Within HSE06 on r2SCAN geometries, an O atom (neighbours Ga at 1.84 Å (which has 4 O), Ga at 1.91 Å (4 O), Zn at 2.00 Å (4 O); 3.77 Å from the defect) at an O vacancy holding one H (charge 0; as H on metal; the missing O was bonded to 1 In, 1 Ga and 1 Zn; nearest metals Ga at 1.3 Å, Zn at 2.2 Å, In at 2.3 Å, In at 3.1 Å and Ga at 3.5 Å) in melt-quenched amorphous InGaZnO<sub>4</sub> (quench rate 270 K/ps) (remark: not checked against measurements; a learned potential made the glass; it may ionize in a larger cell; this form is never the stable one in HSE06) is found to have a ¹⁷O isotropic hyperfine coupling constant of -43.4 MHz, a smallest-magnitude principal value of the ¹⁷O hyperfine tensor of -37.8 MHz, a principal ¹⁷O HFCC (middle in magnitude) of -37.8 MHz and a principal ¹⁷O HFCC (largest in magnitude) of -54.6 MHz.